{"formula": "rhombohedral Mn2Ag2NiO6", "sg": "R3", "xc": "GGA-PBEsol", "magnetic moment [μB per atom]": 0.18}
{"formula": "UAuCu4", "sg": "F-43m", "case": "+0.8% uniaxial strain along [001]", "xc": "GGA-PBEsol", "remark": "not the ground state; doubtful: a reported test of magnetic order or of stability may not show what is said of it", "magnetic moment [μB per atom]": 0.00}
{"formula": "hcp nickel", "case": "-3% isotropic strain within the (10-10) plane", "xc": "LDA", "magnetic moment [μB per atom]": 0.57, "lab value": "unstrained Ni (fcc, Fm-3m): saturation moment per atom 0.604 μB"}
{"formula": "trigonal Pt2Co6SiGe3", "sg": "P3m1", "xc": "r²SCAN", "magnetic moment [μB per atom]": 0.41}
{"formula": "hexagonal MnNbAs", "sg": "P-62m", "xc": "r²SCAN", "remark": "not the ground state", "magnetic moment [μB per atom]": 1.15}
{"formula": "orthorhombic Mn2BaNP", "sg": "Cmcm", "xc": "r²SCAN-L", "remark": "not the ground state", "magnetic moment [μB per atom]": 0.74}
{"formula": "rhombohedral LiRu2Mn", "sg": "R-3m", "case": "at 3 GPa", "xc": "TASK", "magnetic moment [μB per atom]": 0.00}
{"formula": "tetragonal Ni3Pd2PtCo4", "sg": "P4mm", "case": "at 15 GPa", "xc": "GGA-PBEsol", "magnetic moment [μB per atom]": 0.97}